Crystal, Space group, Method, Formation energy from the elements [eV atom⁻¹]
Al4P3N, Amm2, PET-OMAD-S (machine-learned potential), -0.6